amorphous In-Ga oxide (In:Ga = 1:5), O atom (bonded to 3 Ga; 2.67 Å from the defect) at an O vacancy holding one H (charge +1; as H on metal; the missing O was bonded to 3 Ga; nearest metals Ga at 2.0 Å, Ga at 2.2 Å, Ga at 2.7 Å, Ga at 3.0 Å and Ga at 3.3 Å)
functional: r²SCAN
remark: such values missed their lab check; a learned potential made the glass; includes a lasting rearrangement of the glass
quadrupole coupling C_Q of ¹⁷O: 4.92 MHz
field-gradient asymmetry η: 0.58